According to GGA-PBEsol, wurtzite GaN with Mg on 6.25% of the cation sites and W on 2.08% of the cation sites (stress-free, one quasi-random Ga44Mg3WN48 cell) (remark: not checked against measurements) has an open-circuit longitudinal sound velocity along the c axis of 7.63 km/s.
At the r²SCAN level, wurtzite Al₀.₇₅Sc₀.₂₅N doped with O (6.25% of anion sites), charge-compensated by cation vacancies (2.08% of cation sites) ((0001) growth plane, -1% biaxial strain, disorder represented by a single quasi-random Al₃₅Sc₁₂N₄₅O₃ supercell) (remark: not checked against measurements) shows an open-circuit longitudinal sound velocity along the c axis of 9.57 km/s.
At the LDA level, wurtzite AlN co-doped with Zn (4.17% of cation sites) and Sn (4.17% of cation sites) (fully relaxed, single Al₄₄Zn₂Sn₂N₄₈ SQS) shows an open-circuit longitudinal sound velocity along the c axis of 10.30 km/s.
According to r²SCAN, wurtzite-phase AlN in which phosphorus occupies 8.33% of the anion positions (Al₄₈P₄N₄₄ supercell, cell shape and volume relaxed to zero stress) has an open-circuit longitudinal sound velocity along the c axis of 10.94 km/s.
According to r²SCAN, wurtzite Al₀.₆₇Sc₀.₃₃N co-doped with Mg (8.33% of cation sites) and Ti (8.33% of cation sites) (fully relaxed, single Al₂₄Sc₁₆Ti₄Mg₄N₄₈ SQS) has an open-circuit longitudinal sound velocity along the c axis of 8.11 km/s.
According to GGA-PBEsol, ZnO (wurtzite), Ca content 33.3% of cation sites (fully relaxed, single Zn₃₂Ca₁₆O₄₈ SQS) (remark: not checked against measurements) has an open-circuit longitudinal sound velocity along the c axis of 5.73 km/s.
According to LDA, wurtzite Al0.75Sc0.25N with Zr on 6.25% of the cation sites and compensating vacancies on 2.08% of the cation sites ((0001) film at -2% biaxial strain, one quasi-random Al32Sc12Zr3N48 cell) (remark: not checked against measurements) has an open-circuit longitudinal sound velocity along the c axis of 8.69 km/s.
According to r²SCAN, AlN (wurtzite), B content 4.17% of cation sites ((0001) growth plane, +2% biaxial strain, disorder represented by a single quasi-random Al₄₆B₂N₄₈ supercell) (remark: not checked against measurements) has an open-circuit longitudinal sound velocity along the c axis of 10.81 km/s.
At the GGA-PBEsol level, Al₀.₈₃Sc₀.₁₇N (wurtzite), La content 2.08% of cation sites (fully relaxed, single Al₃₉Sc₈LaN₄₈ SQS) shows an open-circuit longitudinal sound velocity along the c axis of 9.25 km/s.
At the r²SCAN level, wurtzite AlN with Ca on 12.5% of the cation sites and compensating vacancies on 4.17% of the N sites (stress-free, one quasi-random Al42Ca6N46 cell) shows an open-circuit longitudinal sound velocity along the c axis of 9.84 km/s.
At the r²SCAN level, wurtzite GaN co-doped with Zn (16.7% of cation sites) and Zr (16.7% of cation sites) (fully relaxed, single Ga₃₂Zn₈Zr₈N₄₈ SQS) (remark: not checked against measurements) shows an open-circuit longitudinal sound velocity along the c axis of 6.97 km/s.
According to r²SCAN, ZnO (wurtzite), Be content 25% of cation sites ((0001) growth plane, -3% biaxial strain, disorder represented by a single quasi-random Zn₃₆Be₁₂O₄₈ supercell) (remark: not checked against measurements) has an open-circuit longitudinal sound velocity along the c axis of 7.22 km/s.
According to GGA-PBEsol, wurtzite AlN with Be on 4.17% of the cation sites and O on 4.17% of the anion sites (fully relaxed, single Al₄₆Be₂N₄₆O₂ SQS) has an open-circuit longitudinal sound velocity along the c axis of 10.83 km/s.
At the GGA-PBEsol level, w-Zn₀.₆₇Mg₀.₃₃O with 4.17% Al and 2.08% compensating vacancies on the cation sublattice (fully relaxed, single Zn₂₉Mg₁₆Al₂O₄₈ SQS) (remark: not checked against measurements) shows an open-circuit longitudinal sound velocity along the c axis of 6.61 km/s.
At the LDA level, w-GaN with 12.5% Si and 4.17% compensating vacancies on the cation sublattice (fully relaxed, single Ga₄₀Si₆N₄₈ SQS) (remark: not checked against measurements) shows an open-circuit longitudinal sound velocity along the c axis of 8.21 km/s.
At the r2SCAN+rVV10 level, wurtzite Al₀.₇₅Sc₀.₂₅N with Si on 4.17% of the cation sites and C on 4.17% of the anion sites (fully relaxed, single Al₃₄Sc₁₂Si₂C₂N₄₆ SQS) shows an open-circuit longitudinal sound velocity along the c axis of 9.34 km/s.
According to r2SCAN+rVV10, GaN (wurtzite), B content 8.33% of cation sites ((0001) growth plane, 0% biaxial strain, disorder represented by a single quasi-random Ga₄₄B₄N₄₈ supercell) (remark: not checked against measurements) has an open-circuit longitudinal sound velocity along the c axis of 8.32 km/s.
At the r²SCAN level, wurtzite AlN co-doped with Ca (16.7% of cation sites) and Zr (16.7% of cation sites) ((0001) growth plane, -1% biaxial strain, disorder represented by a single quasi-random Al₃₂Ca₈Zr₈N₄₈ supercell) (remark: not checked against measurements) shows an open-circuit longitudinal sound velocity along the c axis of 8.36 km/s.
At the r2SCAN+rVV10 level, wurtzite GaN with Ge on 6.25% of the cation sites and compensating vacancies on 2.08% of the cation sites (stress-free, one quasi-random Ga44Ge3N48 cell) (remark: not checked against measurements) shows an open-circuit longitudinal sound velocity along the c axis of 8.05 km/s.
At the HSE level, wurtzite Al0.75Sc0.25N with Mg on 12.5% of the cation sites and compensating vacancies on 4.17% of the N sites (stress-free, one quasi-random Al30Sc12Mg6N46 cell) shows an open-circuit longitudinal sound velocity along the c axis of 8.63 km/s.
According to LDA, wurtzite AlN with Li on 8.33% of the cation sites and Hf on 16.7% of the cation sites (stress-free, one quasi-random Al36Hf8Li4N48 cell) has an open-circuit longitudinal sound velocity along the c axis of 7.53 km/s.
At the r²SCAN level, GaN (wurtzite), Gd content 16.7% of cation sites ((0001) growth plane, +2% biaxial strain, disorder represented by a single quasi-random Ga₄₀Gd₈N₄₈ supercell) (remark: not checked against measurements) shows an open-circuit longitudinal sound velocity along the c axis of 6.62 km/s.
According to r²SCAN, AlN (wurtzite), Sc content 41.7% of cation sites ((0001) growth plane, -3% biaxial strain, disorder represented by a single quasi-random Al₂₈Sc₂₀N₄₈ supercell) (remark: not checked against measurements) has an open-circuit longitudinal sound velocity along the c axis of 9.09 km/s.
At the r²SCAN level, GaN (wurtzite), Lu content 8.33% of cation sites ((0001) growth plane, -2% biaxial strain, disorder represented by a single quasi-random Ga₄₄Lu₄N₄₈ supercell) (remark: not checked against measurements) shows an open-circuit longitudinal sound velocity along the c axis of 7.57 km/s.